DFT results

| Compound | Symmetry | System | Theory | Remark | Transverse orbital magnetoresistance Δρ/ρ (averaged over three axes, with field times mean free path at 100 T nm) [%] | Transverse orbital magnetoresistance Δρ/ρ (averaged over three axes, with field times mean free path at 1000 T nm) [%] | Longitudinal orbital magnetoresistance Δρ/ρ (averaged over three axes, with field times mean free path at 100 T nm) [%] | Longitudinal orbital magnetoresistance Δρ/ρ (averaged over three axes, with field times mean free path at 1000 T nm) [%] |
|---|---|---|---|---|---|---|---|---|
| LaPdP | P63/mmc | r2SCAN structure | r²SCAN + Boltzmann transport with a constant mean free path | not checked against measurements | 0.96 | 74 | 0.027 | 0.89 |
| NbRhP | Pnma | r2SCAN structure, axes b < a < c | r²SCAN + Boltzmann transport with a constant mean free path | not checked against measurements | 2.1 | 56 | 1.5 | 31 |
| Co2Al9 | P2_1/c | r²SCAN geometry, a < b < c setting | r²SCAN + Boltzmann transport with a constant mean free path | not checked against measurements | 3.2 | 67 | 1.7 | 31 |
| Sc5Re2C7 | Cmmm | r2SCAN structure, axes c < a < b | r²SCAN + Boltzmann transport with a constant mean free path | not checked against measurements | 1.7 | 53 | 0.91 | 20 |